Computed values

DFT (r2SCAN) run on La₃CuSiTe₇(101̄0) (space group P6₃) finished: specific surface energy = 0.46 J m-2
DFT (r2SCAN) run on ordered Hf₁.₅Zr₀.₅O₃(001) (space group Cmm2) finished: specific surface energy = 1.53 J m-2
r²SCAN+rVV10 run on CsAgTe(43̄1̄1) (space group R3̄) (remark: perhaps lowered by a distortion) finished: specific surface energy = 0.31 J m-2
DFT-PBEsol run on TaNb₄S₄(120) (space group I4/m) finished: specific surface energy = 1.24 J m-2
DFT (r2SCAN) run on hafnium oxysulfide(001) (space group P4/nmm) finished: specific surface energy = 0.43 J m-2
DFT (r2SCAN) run on Zr₃GeO₇(100) (space group P1̄) finished: specific surface energy = 0.08 J m-2
DFT-PBEsol run on Cu3Ta2O8 (space group P-1), (112) surface finished: specific surface energy = 0.72 J m-2
DFT (r2SCAN) run on TbNb₄S₈(0001) (space group P6₃/mmc) finished: specific surface energy = 0.79 J m-2
DFT (r2SCAN) run on PrAlO3 (space group R-3c), (01-18) surface finished: specific surface energy = 1.72 J m-2
DFT (r2SCAN) run on Cu₄GeSiS₆(011) (space group Pc) finished: specific surface energy = 0.49 J m-2
DFT (r2SCAN) run on B2 MgTl (space group Pm-3m), (221) surface finished: specific surface energy = 0.48 J m-2
r²SCAN+rVV10 run on Y₂Zr₂O₆ClF(0001) (space group R3m) finished: specific surface energy = 0.26 J m-2
DFT (r2SCAN) run on Nb₄PtZn₂(131) (space group Cmmm) finished: specific surface energy = 2.26 J m-2
DFT (r2SCAN) run on NiCuBe₂(111) (space group Fm3̄m), spin polarization neglected finished: specific surface energy = 2.32 J m-2
r²SCAN+rVV10 run on AlBPN(101̄1) (space group R3m) (remark: may be polar) finished: specific surface energy = 2.10 J m-2
r²SCAN+rVV10 run on Mg₃N₆Te₂(101̄1) (space group R3̄) finished: specific surface energy = 1.01 J m-2
DFT (r2SCAN) run on Zr4W3Mo3Re2 (space group P-6m2), (11-20) surface finished: specific surface energy = 2.97 J m-2
DFT (r2SCAN) run on Ba₂RhH₆(114) (space group I4/mmm) finished: specific surface energy = 0.56 J m-2
DFT (r2SCAN) run on KAg2VS4 (space group I-42m), (100) surface finished: specific surface energy = 0.22 J m-2
DFT (r2SCAN) run on Sr₁₆Bi₇PdPtSc₇O₄₈(11̄1) (space group P1̄) (remark: may be polar) finished: specific surface energy = 1.32 J m-2
r²SCAN+rVV10 run on Sr₂PtO₃(101) (space group Ama2) (remark: may be polar) finished: specific surface energy = 0.96 J m-2
DFT (r2SCAN) run on BaAl₂C₂(001) (space group I4/mmm) finished: specific surface energy = 0.83 J m-2
r²SCAN+rVV10 run on Na₂Cd(101̄2) (space group P6₃/mmc) (remark: perhaps lowered by a distortion) finished: specific surface energy = 0.21 J m-2
DFT (r2SCAN) run on MnFeB(010) (space group Fmmm) finished: specific surface energy = 2.79 J m-2
DFT (r2SCAN) run on TbMgPd(112̄0) (space group P6̄2m), alt. termination finished: specific surface energy = 1.12 J m-2
DFT (r2SCAN) run on Li10Lu10O19 (space group P21/m), (120) surface finished: specific surface energy = 1.38 J m-2
DFT (r2SCAN) run on Sc₂Fe₃Al(101̄3) (space group P6₃/mmc) finished: specific surface energy = 1.86 J m-2
DFT (r2SCAN) run on Ru₃Nb₅O₁₆(012) (space group P1) finished: specific surface energy = 1.21 J m-2
DFT (r2SCAN) run on apatite-type Gd₅Si₃O₁₂N(0001) (remark: may be polar) finished: specific surface energy = 1.61 J m-2
DFT (r2SCAN) run on Mo₃N₄(213̄0) (space group P6₃/m) finished: specific surface energy = 1.28 J m-2
DFT (r2SCAN) run on PdW₂N₃(202̄1) (space group P6̄m2) finished: specific surface energy = 2.38 J m-2
DFT (r2SCAN) run on Ti4TaO2 (space group P63/mmc), (10-12) surface (remark: perhaps lowered by a distortion) finished: specific surface energy = 2.15 J m-2